First-principles data

Crystal; Space group; System; Method; Remark; Result
m-hafnium(IV) oxide; -; (Cuᵢ–Lu_Hf) defect complex, q = -2; r²SCAN; such values missed their lab check; "initial-state O 1s binding-energy shift from the perfect crystal (one atom 1.7 Å from the defect's centre, the lower in value of 2 sorts there) -0.50 eV; initial-state O 1s binding-energy shift from the perfect crystal (one atom 1.7 Å from the defect's centre, the higher in value of 2 sorts there) -0.09 eV; initial-state O 1s binding-energy shift from the perfect crystal (one atom 2.4 Å from the defect's centre) -0.55 eV; initial-state O 1s binding-energy shift from the perfect crystal (one atom 2.6 Å from the defect's centre) -0.49 eV; initial-state O 1s binding-energy shift from the perfect crystal (one atom 2.9 Å from the defect's centre) -0.45 eV; initial-state O 1s binding-energy shift from the perfect crystal (one atom 3.0 Å from the defect's centre) -0.22 eV"
Ge; Fd-3m; O on Ge's site at the intrinsic stacking fault on (111), charge 0, relative to its site in the bulk; PBEsol on rescaled r²SCAN geometries (VASP); not checked against measurements; "site energy (0.4 Å from the fault's middle, in hexagonal stacking) -0.162 eV; site energy (2.9 Å from the fault's middle, in hexagonal stacking) -0.049 eV"
antipolar orthorhombic (Pbca) HfO2 with Sc on 3.12% of the cation sites and P on 3.12% of the cation sites; -; stress-free, one quasi-random Hf30ScPO64 cell; HSE06 on r²SCAN+rVV10 geometries; not checked against measurements; energy relative to the polar Pca21 phase -0.6 meV per formula unit
NbN; Fm-3m; in biaxial tension in (110), equal strains in the plane, free along its normal; r²SCAN; in r2SCAN the structure is unstable, or nearly so, even before it's strained; "mean in-plane true stress (at 8% biaxial strain) 26.4 GPa; mean in-plane true stress (at 10% biaxial strain) 29.7 GPa; mean in-plane true stress (at 12% biaxial strain) 34.8 GPa; mean in-plane true stress (at 14% biaxial strain) 40.2 GPa; mean in-plane true stress (at 16% biaxial strain) 45.1 GPa; mean in-plane true stress (at 18% biaxial strain) 49.2 GPa"